Relaxed structures from a DFT study of these cases:
- a Ga vacancy with added H near the interface of Al2SiO5 on GaN(0001)
- a Ga vacancy near the interface of Al2SiO5 on GaN(0001)

They can include metastable forms and reference structures, such as a clean host or a free molecule. Learned potentials proposed many of the starting structures, and made any amorphous part.

A periodic cell (Al30Ga74H5N75O76Si15, charge -1, net moment 1 μB), relaxed in r2SCAN:
275
Lattice="11.4785 0 0 -0.4415 11.47 0 0.5053 -0.5656 23.5528" pbc="T T T"
N 3.591 0.92 0.019
N 7.242 8.605 0.031
N 0.999 10.133 0.033
N 0.472 1.659 0.054
N 2.698 3.959 0.074
N 8.08 5.55 0.066
N 10.286 7.843 0.055
N 9.386 10.869 0.071
Ga 8.462 0.721 0.5
Ga 5.387 1.492 0.495
Ga 7.575 3.731 0.544
Ga 3.642 7.53 0.534
Ga 10.691 3 0.648
Ga 4.511 4.512 0.574
Ga 1.419 5.29 0.623
Ga 9.881 6.001 0.606
Ga 6.701 6.824 0.616
Ga 5.852 9.829 0.557
Ga 2.823 10.551 0.589
Ga 2.248 2.188 0.684
Ga 0.589 8.328 0.652
Ga 8.94 9.078 0.717
Ga -0.326 11.376 0.718
N 8.476 0.683 2.477
N 5.401 1.44 2.468
N 7.605 3.736 2.503
N 4.514 4.492 2.536
N 3.62 7.557 2.522
N 5.853 9.878 2.518
N 2.762 10.615 2.547
N 2.297 2.185 2.603
N 10.696 2.975 2.589
N 1.429 5.291 2.566
N 9.834 6.035 2.56
N 6.729 6.806 2.569
N 0.566 8.331 2.581
N 8.954 9.096 2.631
N -0.339 11.373 2.632
Ga 6.718 0.184 3.171
Ga 3.65 0.923 3.2
Ga 8.915 2.464 3.175
Ga 5.838 3.224 3.159
Ga 2.754 3.993 3.192
Ga 11.149 4.763 3.216
Ga 8.053 5.519 3.174
Ga 4.95 6.279 3.163
Ga 1.886 7.055 3.224
Ga 10.28 7.812 3.233
Ga 7.161 8.591 3.2
Ga 4.086 9.338 3.171
Ga 1.011 10.11 3.24
Ga 9.356 10.893 3.227
Ga 0.536 1.697 3.254
N 6.725 0.177 5.128
N 8.931 2.458 5.127
N 5.846 3.224 5.098
N 2.737 3.987 5.129
N 8.057 5.519 5.125
N 4.954 6.281 5.112
N 7.164 8.591 5.146
N 4.082 9.349 5.126
N 3.638 0.93 5.153
N 0.544 1.69 5.194
N 11.148 4.755 5.157
N 1.871 7.054 5.161
N 10.277 7.824 5.176
N 0.998 10.114 5.185
N 9.371 10.885 5.169
Ga 6.71 6.79 5.735
Ga 11.582 -0.094 5.835
Ga 8.486 0.686 5.796
Ga 5.4 1.462 5.789
Ga 2.32 2.216 5.824
Ga 10.693 2.972 5.792
Ga 7.597 3.732 5.765
Ga 4.51 4.497 5.805
Ga 1.442 5.265 5.8
Ga 9.823 6.03 5.779
Ga 3.659 7.549 5.764
Ga 0.569 8.332 5.837
Ga 8.93 9.094 5.798
Ga 5.835 9.862 5.792
Ga 2.769 10.615 5.825
N 8.503 0.681 7.744
N 5.399 1.45 7.729
N 10.696 2.971 7.74
N 7.607 3.727 7.713
N 4.487 4.436 7.668
N 1.434 5.27 7.743
N 9.835 6.031 7.719
N 6.777 6.813 7.675
N 3.503 7.71 7.666
N 8.93 9.087 7.747
N 5.836 9.865 7.745
N 11.568 -0.105 7.796
N 2.292 2.199 7.783
N 0.568 8.349 7.788
N 2.755 10.62 7.787
H 5.866 6.488 8.026
Ga 8.065 5.509 8.319
Ga 6.719 0.198 8.354
Ga 3.647 0.942 8.403
Ga 0.528 1.693 8.397
Ga 8.932 2.471 8.376
Ga 5.793 3.295 8.353
Ga 2.809 4.035 8.384
Ga 11.162 4.752 8.364
Ga 1.892 7.026 8.428
Ga 10.273 7.816 8.369
Ga 7.155 8.588 8.384
Ga 9.352 10.861 8.428
Ga 4.094 9.344 8.464
Ga 0.999 10.132 8.474
N 8.069 5.55 10.237
N 6.711 0.223 10.28
N 8.945 2.493 10.338
N 5.812 3.264 10.306
N 11.167 4.758 10.318
N 1.891 7.061 10.35
N 10.299 7.812 10.303
N 7.149 8.569 10.312
N 3.637 0.923 10.374
N 0.499 1.691 10.364
N 2.735 4.004 10.361
N 4.068 9.314 10.398
N 9.309 10.857 10.406
N 4.92 6.285 10.489
N 0.979 10.173 10.489
Ga 7.582 3.8 10.848
Ga 5.4 1.479 10.93
Ga 2.29 2.215 10.879
Ga 9.822 6.039 10.858
Ga 6.664 6.765 10.883
Ga 0.575 8.325 10.949
Ga 5.845 9.877 10.91
Ga 11.486 -0.065 11.046
Ga 8.439 0.716 10.963
Ga 10.696 3.008 10.975
Ga 4.503 4.553 11.003
Ga 1.445 5.3 10.966
Ga 8.906 9.014 11.016
Ga 3.663 7.51 11.148
Ga 2.817 10.605 11.111
H 9.066 8.699 12.503
O 6.006 10.322 12.627
O 2.233 2.076 12.749
O 7.578 3.837 12.703
O 9.808 5.679 12.712
O 6.921 6.454 12.694
O 8.346 1.085 12.838
O 5.453 1.817 12.801
O 0.884 8.203 12.766
O 11.084 0.37 12.909
O 11.104 3.158 12.89
O 4.133 4.152 12.931
O 1.199 5.461 12.88
O 3.305 10.513 12.884
O 3.526 7.191 12.97
Al 7.107 2.268 13.403
Al 0.617 1.774 13.509
Al 11.154 4.834 13.488
Al 8.206 5.435 13.505
Al 3.866 2.267 13.598
Al 2.147 6.663 13.83
Al 9.505 0.185 13.888
O 8.139 10.1 14.033
Si 6.453 10.077 14.115
Si 0.539 8.846 14.199
Al 6.379 7.051 14.287
Si 4.277 4.771 14.448
O 1.343 10.222 14.449
Si 2.873 10.832 14.383
O 10.494 8.942 14.546
O 3.46 0.932 14.681
O 8.152 7.04 14.669
O 5.966 8.652 14.672
O 5.56 5.613 14.834
O 8.739 4.478 14.89
Al 8.834 8.647 14.877
O 7.105 2.403 15.079
O 2.948 5.512 15.122
O 1.136 7.556 15.1
O 6.473 -0.273 15.17
O 0.776 1.721 15.188
O 4.105 3.263 15.156
O 11.189 5.245 15.272
O 9.722 0.756 15.473
O 3.551 10.296 15.847
Si 9.757 4.759 16.031
Al 0.088 6.758 16.445
O 8.626 9.245 16.452
Al 1.052 0.819 16.57
Si 6.662 2.442 16.57
Al 5.604 -0.373 16.653
Al 3.625 2.385 16.73
O 5.303 1.517 16.85
O 10.096 3.367 16.858
O 0.747 10.572 16.881
Al 9.487 1.396 17.006
O 1.756 3.513 16.958
Al 2.772 5.035 16.965
O 9.698 6.109 16.971
O 6.589 3.895 17.218
O 2.673 0.978 17.312
O 1.458 6.179 17.424
O 11.15 8.138 17.441
Al 2.647 10.64 17.394
O 7.768 1.614 17.522
Al 11.708 3.243 17.701
O 3.889 6.611 17.697
O 6.708 6.787 17.74
O 3.988 3.87 17.762
O 6.521 10.134 17.771
O 11.302 1.393 17.882
Si 8.135 9.71 17.858
Si 0.383 9.424 17.984
Al 8.429 6.741 18.233
O 2.02 9.058 18.199
O 4.199 10.807 18.222
O 9.347 -0.27 18.261
Al 2.407 7.324 18.447
Si 5.316 6.898 18.526
Al 5.544 4.073 18.594
O 8.427 8.447 18.848
O 11.313 4.104 19.16
Al 5.429 10.065 19.222
O 11.238 10.204 19.218
Al 10.743 0.159 19.253
O 8.819 5.309 19.277
O 4.959 8.303 19.284
Al 7.541 1.722 19.378
O 9.165 2.54 19.429
O 5.377 5.579 19.549
O 6.203 2.814 19.635
Si 9.754 4.086 19.658
O 7.077 0.082 19.966
O 2.065 6.959 20.053
O 10.683 0.901 20.907
O 5.351 10.019 21.084
O 1.749 -0.376 21.294
O 7.673 1.971 21.335
O 1.418 2.56 21.296
O 10.116 3.804 21.286
O 2.328 4.721 21.298
O 9.391 7.303 21.29
O 6.36 7.489 21.335
O 8.042 9.859 21.335
O 4.612 2.612 21.405
O 0.238 8.64 21.444
O 2.932 9.04 21.353
Al 9.439 2.135 21.545
Si 6.246 2.929 21.507
O 6.707 4.472 21.492
Al 5.676 5.867 21.501
O 0.269 6.012 21.457
Si 2.429 6.348 21.492
O 4.058 6.673 21.495
Al 4.612 8.429 21.52
Si 6.754 10.803 21.477
Al 0.459 4.226 21.561
Al 7.934 8.14 21.682
Al 0.835 0.985 21.755
Al 3.051 3.2 21.784
Si 1.524 9.587 21.811
Si 10.875 7.31 21.851
H 4.047 0.353 22.551
H 8.548 4.997 22.599
H 9.896 10.228 22.605
N 7.182 -0.343 23.249
N 9.471 1.927 23.432
N 6.318 2.686 23.407
N 2.316 6.518 23.359
N 11.695 4.163 23.502
N 5.479 5.712 23.518
N 4.633 8.733 23.486

A periodic cell (Al30Ga74H5N75O76Si15, charge -1, net moment 1 μB), relaxed in r2SCAN:
275
Lattice="11.4785 0 0 -0.4415 11.47 0 0.5053 -0.5656 23.5528" pbc="T T T"
N 3.593 0.927 0.025
N 7.243 8.611 0.033
N 1 10.138 0.034
N 0.474 1.665 0.057
N 2.7 3.966 0.079
N 8.081 5.556 0.066
N 10.287 7.849 0.056
N 9.387 10.876 0.072
Ga 8.464 0.727 0.504
Ga 5.389 1.499 0.5
Ga 3.645 7.536 0.544
Ga 7.576 3.738 0.551
Ga 4.513 4.52 0.582
Ga 1.422 5.296 0.633
Ga 9.88 6.008 0.615
Ga 6.702 6.829 0.622
Ga 5.853 9.836 0.563
Ga 2.823 10.559 0.596
Ga 2.25 2.195 0.692
Ga 10.692 3.005 0.654
Ga 0.589 8.334 0.657
Ga 8.941 9.084 0.722
Ga -0.325 11.382 0.722
N 8.478 0.691 2.479
N 5.402 1.451 2.474
N 7.603 3.744 2.507
N 4.516 4.502 2.541
N 3.623 7.564 2.528
N 5.854 9.887 2.518
N 2.3 2.195 2.611
N 10.697 2.982 2.593
N 1.432 5.296 2.574
N 9.833 6.042 2.564
N 6.73 6.814 2.568
N 0.568 8.336 2.585
N 8.956 9.102 2.632
N 2.763 10.622 2.552
N -0.337 11.38 2.635
Ga 6.72 0.192 3.175
Ga 3.653 0.93 3.205
Ga 8.914 2.473 3.18
Ga 5.837 3.236 3.173
Ga 2.761 4.002 3.205
Ga 11.148 4.771 3.223
Ga 8.05 5.53 3.188
Ga 4.958 6.288 3.18
Ga 1.89 7.062 3.232
Ga 10.279 7.818 3.24
Ga 7.162 8.596 3.209
Ga 4.089 9.344 3.176
Ga 1.012 10.116 3.244
Ga 9.357 10.899 3.231
Ga 0.537 1.704 3.258
N 6.726 0.192 5.131
N 8.931 2.467 5.131
N 5.84 3.24 5.115
N 2.746 3.995 5.144
N 8.054 5.525 5.127
N 4.96 6.292 5.12
N 7.164 8.607 5.141
N 4.085 9.357 5.13
N 3.64 0.935 5.159
N 0.547 1.697 5.198
N 11.148 4.763 5.162
N 1.875 7.06 5.169
N 10.275 7.83 5.181
N 1 10.12 5.189
N 9.375 10.894 5.171
Ga 11.584 -0.089 5.835
Ga 8.49 0.694 5.796
Ga 5.402 1.474 5.792
Ga 2.324 2.222 5.824
Ga 10.693 2.98 5.791
Ga 7.598 3.747 5.771
Ga 4.517 4.528 5.838
Ga 1.442 5.269 5.8
Ga 9.812 6.036 5.79
Ga 6.71 6.807 5.82
Ga 3.67 7.555 5.775
Ga 0.568 8.336 5.834
Ga 8.924 9.099 5.806
Ga 5.843 9.87 5.79
Ga 2.772 10.619 5.825
N 8.511 0.694 7.746
N 5.401 1.46 7.736
N 10.7 2.972 7.742
N 7.607 3.737 7.721
N 4.47 4.445 7.71
N 1.435 5.263 7.748
N 9.851 6.028 7.729
N 6.816 6.854 7.686
N 3.511 7.706 7.672
N 5.848 9.882 7.745
N 11.581 -0.099 7.799
N 2.292 2.19 7.789
N 0.574 8.352 7.789
N 8.958 9.12 7.754
N 2.762 10.621 7.792
Ga 6.729 0.204 8.343
Ga 5.799 3.305 8.348
Ga 8.016 5.561 8.291
Ga 7.162 8.557 8.349
Ga 3.655 0.94 8.401
Ga 0.527 1.693 8.394
Ga 8.931 2.486 8.368
Ga 2.793 4.014 8.381
Ga 11.157 4.754 8.357
Ga 1.888 7.025 8.405
Ga 10.267 7.819 8.356
Ga 4.112 9.343 8.44
Ga 9.362 10.874 8.425
Ga 1.005 10.133 8.468
H 4.862 6.191 9.443
N 8.079 5.544 10.234
N 6.72 0.225 10.273
N 8.95 2.493 10.337
N 5.818 3.262 10.315
N 11.173 4.751 10.318
N 1.899 7.049 10.34
N 10.309 7.811 10.301
N 7.155 8.577 10.31
N 3.643 0.915 10.383
N 0.502 1.688 10.367
N 2.737 3.997 10.372
N 4.082 9.301 10.392
N 9.316 10.861 10.411
N 4.925 6.252 10.468
N 0.986 10.166 10.494
Ga 7.596 3.797 10.841
Ga 9.831 6.035 10.842
Ga 5.41 1.466 10.927
Ga 2.287 2.2 10.881
Ga 6.735 6.782 10.859
Ga 0.578 8.32 10.944
Ga 5.861 9.884 10.901
Ga 11.491 -0.068 11.049
Ga 8.446 0.718 10.958
Ga 10.699 3.004 10.974
Ga 1.438 5.29 10.963
Ga 8.918 9.02 11.005
Ga 4.492 4.468 11.051
Ga 3.624 7.544 11.139
Ga 2.823 10.597 11.11
H 9.057 8.677 12.491
O 5.993 10.353 12.617
O 7.569 3.836 12.698
O 9.793 5.68 12.702
O 6.838 6.418 12.664
O 8.346 1.09 12.835
O 5.45 1.817 12.8
O 2.233 2.084 12.752
O 0.945 8.182 12.765
O 11.087 0.37 12.913
O 11.099 3.159 12.893
O 4.152 4.16 12.928
O 1.192 5.456 12.874
O 3.565 7.108 12.923
O 3.296 10.442 12.887
Al 7.107 2.268 13.402
Al 0.614 1.779 13.513
Al 11.14 4.837 13.482
Al 8.185 5.436 13.49
Al 3.864 2.241 13.604
Al 2.149 6.663 13.802
Al 9.502 0.188 13.882
O 8.132 10.1 14.014
Si 6.445 10.085 14.1
Si 0.546 8.827 14.191
Al 6.346 7.051 14.265
Si 2.868 10.801 14.381
Si 4.276 4.766 14.455
O 10.491 8.894 14.504
O 1.328 10.213 14.45
O 8.122 7.043 14.612
O 5.94 8.655 14.634
O 3.46 0.899 14.658
O 5.558 5.607 14.845
Al 8.826 8.639 14.846
O 8.732 4.491 14.879
O 7.1 2.405 15.077
O 4.088 3.253 15.145
O 2.948 5.516 15.111
O 1.151 7.548 15.095
O 6.471 -0.275 15.167
O 0.781 1.727 15.19
O 11.185 5.249 15.265
O 9.722 0.751 15.468
O 3.547 10.278 15.847
Si 9.751 4.761 16.022
Al 0.09 6.757 16.439
O 8.616 9.235 16.423
Al 1.053 0.817 16.568
Si 6.661 2.443 16.57
Al 5.604 -0.368 16.652
Al 3.615 2.403 16.748
O 5.295 1.525 16.843
O 10.096 3.365 16.837
O 0.751 10.573 16.88
Al 9.483 1.384 17.005
O 1.771 3.515 16.957
Al 2.777 5.05 16.968
O 9.69 6.114 16.957
O 6.595 3.897 17.216
O 2.676 0.979 17.305
O 1.457 6.184 17.424
O 11.15 8.145 17.422
Al 2.649 10.639 17.395
O 7.763 1.608 17.518
Al 11.709 3.243 17.681
O 3.886 6.615 17.691
O 6.708 6.787 17.73
O 3.998 3.887 17.757
Si 8.138 9.707 17.834
O 6.525 10.138 17.761
O 11.303 1.394 17.875
Si 0.382 9.424 17.982
O 9.357 -0.274 18.236
Al 8.428 6.739 18.228
O 2.018 9.06 18.201
O 4.203 10.812 18.219
Si 5.318 6.903 18.52
Al 2.407 7.328 18.452
Al 5.555 4.083 18.595
O 8.435 8.449 18.826
O 11.31 4.111 19.131
Al 5.437 10.068 19.219
O 11.233 10.203 19.214
Al 10.741 0.16 19.251
O 8.821 5.309 19.27
O 4.962 8.31 19.268
Al 7.541 1.73 19.38
O 9.167 2.541 19.415
O 5.379 5.588 19.546
O 6.2 2.817 19.632
Si 9.761 4.086 19.647
O 7.086 0.085 19.964
O 2.065 6.96 20.055
O 10.682 0.905 20.903
O 5.353 10.024 21.08
O 1.745 -0.372 21.293
O 7.676 1.983 21.331
O 1.419 2.567 21.3
O 10.127 3.804 21.273
O 2.33 4.726 21.304
O 9.392 7.309 21.288
O 6.36 7.498 21.334
O 8.044 9.86 21.331
O 4.613 2.615 21.406
O 0.24 8.643 21.444
O 2.933 9.048 21.352
Al 9.442 2.14 21.549
Si 6.245 2.936 21.513
O 6.704 4.479 21.488
Al 5.676 5.876 21.507
O 0.268 6.015 21.459
Si 2.431 6.353 21.497
O 4.059 6.682 21.494
Al 4.611 8.439 21.533
Si 6.757 10.805 21.477
Al 0.463 4.232 21.578
Al 7.934 8.143 21.69
Al 0.834 0.99 21.758
Al 3.053 3.204 21.791
Si 1.524 9.592 21.814
Si 10.875 7.314 21.854
H 4.049 0.361 22.557
H 8.551 5.003 22.599
H 9.898 10.234 22.607
N 7.183 -0.336 23.246
N 9.473 1.935 23.433
N 6.32 2.694 23.407
N 2.318 6.524 23.363
N 11.696 4.169 23.51
N 5.48 5.719 23.518
N 4.634 8.74 23.49

A periodic cell (Al30Ga74H5N75O76Si15), relaxed in r2SCAN:
275
Lattice="11.4785 0 0 -0.4415 11.47 0 0.5053 -0.5656 23.5528" pbc="T T T"
N 3.591 0.927 0.025
N 7.242 8.612 0.035
N 1 10.139 0.035
N 0.472 1.667 0.058
N 2.699 3.966 0.08
N 8.08 5.557 0.07
N 10.287 7.85 0.058
N 9.387 10.877 0.073
Ga 8.463 0.728 0.497
Ga 5.388 1.499 0.494
Ga 7.575 3.738 0.543
Ga 3.643 7.538 0.532
Ga 10.691 3.007 0.647
Ga 4.511 4.52 0.575
Ga 1.42 5.298 0.625
Ga 9.881 6.009 0.606
Ga 6.7 6.832 0.615
Ga 5.852 9.838 0.555
Ga 2.823 10.558 0.588
Ga 2.248 2.196 0.686
Ga 0.589 8.335 0.653
Ga 8.942 9.085 0.716
Ga -0.325 11.382 0.717
N 8.477 0.691 2.478
N 5.401 1.451 2.474
N 7.603 3.743 2.507
N 4.514 4.503 2.543
N 3.621 7.565 2.526
N 5.853 9.888 2.518
N 2.299 2.194 2.611
N 10.696 2.982 2.592
N 1.43 5.297 2.573
N 9.832 6.043 2.563
N 6.729 6.815 2.571
N 0.568 8.336 2.586
N 8.956 9.103 2.632
N 2.763 10.622 2.551
N -0.338 11.38 2.635
Ga 6.72 0.193 3.166
Ga 3.651 0.928 3.196
Ga 0.535 1.704 3.25
Ga 8.915 2.472 3.171
Ga 5.837 3.235 3.157
Ga 2.755 4.002 3.189
Ga 11.147 4.771 3.213
Ga 8.05 5.529 3.171
Ga 4.953 6.292 3.163
Ga 1.891 7.062 3.227
Ga 10.28 7.818 3.23
Ga 7.161 8.601 3.193
Ga 4.088 9.343 3.17
Ga 1.012 10.116 3.236
Ga 9.357 10.901 3.223
N 6.726 0.195 5.13
N 8.929 2.468 5.129
N 5.841 3.239 5.112
N 2.743 3.994 5.141
N 8.054 5.524 5.124
N 4.954 6.296 5.12
N 7.164 8.609 5.137
N 4.084 9.356 5.13
N 3.64 0.934 5.157
N 0.546 1.697 5.196
N 11.145 4.762 5.16
N 1.875 7.059 5.169
N 10.276 7.83 5.178
N 1 10.12 5.186
N 9.373 10.894 5.169
Ga 11.583 -0.089 5.828
Ga 8.491 0.695 5.79
Ga 5.399 1.471 5.78
Ga 2.321 2.217 5.812
Ga 10.693 2.979 5.786
Ga 7.6 3.743 5.762
Ga 4.513 4.524 5.788
Ga 1.437 5.272 5.792
Ga 9.815 6.038 5.777
Ga 6.712 6.81 5.769
Ga 3.658 7.565 5.804
Ga 0.569 8.338 5.828
Ga 8.928 9.101 5.792
Ga 5.838 9.874 5.78
Ga 2.77 10.617 5.819
N 6.879 6.862 7.648
N 8.509 0.693 7.743
N 5.395 1.467 7.731
N 10.7 2.974 7.739
N 7.61 3.732 7.719
N 4.463 4.378 7.675
N 1.431 5.269 7.745
N 9.844 6.031 7.722
N 3.552 7.663 7.692
N 8.957 9.111 7.748
N 5.84 9.885 7.74
N 11.58 -0.1 7.795
N 2.3 2.191 7.784
N 0.572 8.353 7.786
N 2.761 10.623 7.788
Ga 6.732 0.204 8.347
Ga 8.037 5.532 8.309
Ga 3.656 0.934 8.411
Ga 0.525 1.694 8.396
Ga 8.939 2.478 8.375
Ga 5.828 3.286 8.37
Ga 2.768 4.015 8.396
Ga 11.158 4.751 8.365
Ga 1.917 7.036 8.403
Ga 10.272 7.816 8.362
Ga 7.158 8.58 8.358
Ga 4.1 9.312 8.436
Ga 9.36 10.876 8.427
Ga 1.005 10.133 8.472
H 4.831 6.228 9.451
N 8.075 5.544 10.236
N 6.718 0.228 10.27
N 8.95 2.492 10.339
N 5.818 3.266 10.319
N 11.17 4.753 10.317
N 1.897 7.051 10.337
N 10.305 7.81 10.3
N 7.148 8.575 10.302
N 3.643 0.917 10.384
N 0.501 1.69 10.363
N 2.738 4.001 10.37
N 4.077 9.301 10.389
N 9.313 10.86 10.408
N 4.922 6.256 10.473
N 0.984 10.169 10.49
Ga 5.409 1.464 10.939
Ga 2.285 2.2 10.888
Ga 7.6 3.795 10.858
Ga 9.832 6.038 10.855
Ga 6.733 6.784 10.876
Ga 0.576 8.322 10.946
Ga 5.85 9.887 10.903
Ga 8.444 0.716 10.967
Ga 10.699 3.004 10.983
Ga 1.433 5.298 10.973
Ga 8.914 9.021 11.007
Ga 11.49 -0.067 11.054
Ga 4.49 4.472 11.069
Ga 2.819 10.595 11.117
Ga 3.614 7.552 11.153
H 9.033 8.662 12.488
O 6.007 10.363 12.61
O 7.567 3.835 12.706
O 9.791 5.677 12.704
O 6.836 6.413 12.669
O 8.349 1.09 12.837
O 5.452 1.819 12.801
O 2.232 2.087 12.752
O 0.938 8.182 12.758
O 11.088 0.371 12.909
O 11.099 3.157 12.891
O 4.15 4.159 12.932
O 1.187 5.452 12.877
O 3.559 7.101 12.927
O 3.301 10.424 12.885
Al 7.109 2.264 13.412
Al 0.614 1.778 13.519
Al 11.135 4.833 13.495
Al 8.186 5.436 13.506
Al 3.863 2.234 13.612
Al 2.15 6.65 13.817
Al 9.504 0.184 13.889
O 8.134 10.096 14.015
Si 6.447 10.087 14.098
Si 0.542 8.823 14.188
Al 6.343 7.049 14.274
O 1.327 10.206 14.444
Si 2.869 10.788 14.381
Si 4.277 4.759 14.465
O 10.486 8.891 14.49
O 3.458 0.886 14.646
O 8.119 7.039 14.616
O 5.933 8.656 14.62
O 5.561 5.6 14.846
O 8.75 4.483 14.879
Al 8.826 8.636 14.855
O 7.104 2.408 15.083
O 4.087 3.245 15.148
O 2.95 5.51 15.117
O 1.147 7.543 15.09
O 6.471 -0.273 15.163
O 0.786 1.734 15.194
O 11.191 5.247 15.272
O 9.727 0.755 15.469
O 3.549 10.273 15.846
Si 9.758 4.758 16.033
Al 0.089 6.759 16.444
O 8.615 9.234 16.426
Al 1.059 0.828 16.576
Si 6.668 2.445 16.578
Al 5.608 -0.369 16.652
O 5.302 1.527 16.846
Al 3.623 2.407 16.764
O 10.101 3.369 16.857
O 0.753 10.581 16.878
Al 9.489 1.377 17.012
O 1.772 3.517 16.978
Al 2.776 5.052 16.982
O 9.691 6.117 16.959
O 6.604 3.901 17.219
O 2.684 0.982 17.305
O 1.457 6.189 17.427
O 11.148 8.154 17.412
Al 2.651 10.641 17.394
O 7.771 1.611 17.523
Al 11.711 3.247 17.705
O 3.886 6.618 17.696
O 6.706 6.793 17.73
O 4.006 3.894 17.76
Si 8.138 9.709 17.838
O 6.525 10.139 17.759
O 11.306 1.396 17.884
Si 0.383 9.43 17.977
O 9.36 -0.273 18.236
Al 8.426 6.743 18.23
O 2.018 9.063 18.198
O 4.204 10.814 18.217
Si 5.317 6.908 18.523
Al 2.408 7.335 18.453
Al 5.564 4.09 18.598
O 8.433 8.452 18.832
O 11.312 4.112 19.16
Al 5.437 10.073 19.219
O 11.237 10.202 19.215
Al 10.744 0.157 19.256
O 8.817 5.313 19.271
O 4.961 8.313 19.278
Al 7.54 1.729 19.382
O 9.165 2.544 19.434
O 6.202 2.82 19.635
O 5.383 5.593 19.55
Si 9.754 4.092 19.659
O 7.088 0.083 19.96
O 2.066 6.964 20.055
O 10.681 0.904 20.907
O 5.353 10.028 21.083
O 1.747 -0.369 21.296
O 7.668 1.974 21.338
O 1.417 2.568 21.3
O 10.117 3.812 21.287
O 2.33 4.727 21.303
O 9.391 7.306 21.291
O 6.36 7.499 21.338
O 8.045 9.864 21.337
O 4.612 2.612 21.41
O 0.238 8.647 21.447
O 2.933 9.048 21.355
Al 9.437 2.142 21.542
Si 6.243 2.934 21.51
O 6.702 4.478 21.494
Al 5.676 5.876 21.502
O 0.275 6.02 21.463
Si 2.428 6.354 21.495
O 4.058 6.682 21.498
Al 4.612 8.439 21.522
Si 6.758 10.809 21.475
Al 0.46 4.232 21.564
Al 7.935 8.145 21.685
Al 0.833 0.992 21.756
Al 3.051 3.204 21.787
Si 1.524 9.594 21.811
Si 10.876 7.316 21.852
H 4.047 0.362 22.557
H 8.55 5.005 22.602
H 9.899 10.235 22.607
N 7.183 -0.336 23.25
N 9.471 1.936 23.432
N 6.318 2.694 23.412
N 2.318 6.525 23.365
N 11.695 4.17 23.507
N 5.479 5.719 23.522
N 4.634 8.741 23.489
